Simulation summary

an extra La atom in amorphous SiO2, charge +3, mean over cells' lowest sites by r²SCAN (remark: a learned potential made the glass) => Bader charge on the La atom 2.34 e, total magnetic moment 0 Bohr magnetons
gas-phase dissociative ionization e⁻ + WF6(SMe2) → WF6 + Me2S⁺ + 2 e⁻ by ωB97M-V//ωB97X-D3(BJ) (remark: not checked against measurements) => reaction threshold energy from thermochemistry at 0 K 8.72 eV
gas-phase ion-pair formation e⁻ + AlCl2(NEtMe) → AlCl(NEtMe)⁺ (rearranged) + Cl⁻ + e⁻ by ωB97M-V//ωB97X-D3(BJ) (remark: not checked against measurements) => reaction threshold energy from thermochemistry at 0 K 8.07 eV
ruthenium (P63/mmc), Cl adatom on the (0001) surface, hcp-site Cl halfway across the terrace, with 3 Cl–Ru bonds to terrace atoms, one Cl for every 8.1 Å of step, close-packed, square-faceted A step on unreconstructed vicinal (01-19) with alternating A and B steps an average of 10.5 Å apart by RPBE on rescaled PBEsol geometries (remark: not checked against measurements) => relative energy ΔE with respect to the most favorable terrace site 0.09 eV
gas-phase ion-pair formation e⁻ + SnMe3I → SnMe2I⁺ + CH3⁻ + e⁻ by CCSD(T)//ωB97X-D3(BJ) (remark: not checked against measurements) => reaction threshold energy from thermochemistry at 0 K 9.68 eV
hafnia (Pca21), Mg_i, in the lowest-energy configuration along its migration path by GGA-PBEsol (remark: not checked against measurements) => Ω_rel for q = +2 with E_F at the valence-band maximum 14.0 Å3, relaxation volume (charge state +2, electron reservoir at the CBM) 17.6 Å3
L12 AuCu3, after r2SCAN structural relaxation by HSE06 + Boltzmann transport with a constant relaxation time (remark: the same calculation in r2SCAN missed its lab check on Hall coefficients for a constant mean free path; the mean Hall coefficient's sign depends on the scattering that is assumed) => low-field Hall coefficient R_0 at T = 295 K 0.467 ×10⁻¹⁰ m³/C
H-passivated GaN(0001), except at the reaction site, reaction GaCl(g) + NH2* → NH(GaHCl)* (insertion in a surface bond) at a surface Ga atom, θ_H = 0.75 ML, neighbouring Ga site occupied by H, cell area 1.05 nm² by RPBE//r2SCAN+rVV10 (remark: not checked against measurements; the surface rearranged as it relaxed) => reactant adsorption energy (negative if bound) -1.18 eV, reaction energy relative to the separated reactants 0.03 eV
titanium diboride (P6/mmm), molybdenum diffusing by the vacancy mechanism, substitutional on the Ti site, paired with V_Ti by r²SCAN (remark: not checked against measurements; activation energies built on it missed their lab check) => activation energy for migration within the (001) plane 7.29 eV, upper bound on the migration barrier for three-dimensional diffusion 9.70 eV, maximum saddle-point energy of the dopant-moving jumps, with the lowest dopant–vacancy pair as zero 7.29 eV
polar orthorhombic (Pca21) ZrO2 with Mg on 6.25% of the cation sites and compensating vacancies on 3.12% of the O sites, stress-free, one quasi-random Zr30Mg2O62 cell, uniform polarization reversal with the polar and spacer layers swapping roles by r2SCAN+rVV10 => volume per cation site at the transition state 33.87 Å3, computed energy gap (at the transition state) 4.12 eV
C49 hafnium disilicide (Cmcm) by r2SCAN + Boltzmann transport (remark: this method missed its lab check) => phonon-limited electrical resistivity along a at 295 K 14.1 μΩ-cm, phonon-limited electrical resistivity along b at 295 K 35.9 μΩ-cm, c-axis phonon-limited resistivity at 295 K 11.7 μΩ-cm, ρ_ph,avg at 295 K (average over directions) 16.3 μΩ-cm
TS1 of Si-N scission by H3PO4(aq) (silicon nitride modeled as the cluster Si(OH)3-NH2), 1 further explicit water, etchant at 1 mol/L, associative path; at this point: Si-O forms by B3LYP-D4/C-PCM => distance between the central Si and the leaving N 1.841 Å, magnitude of the imaginary frequency ν‡ 67 1/cm, Si···O distance for the bond being formed 2.742 Å, ∠(incoming group···central atom–leaving group) 169 degrees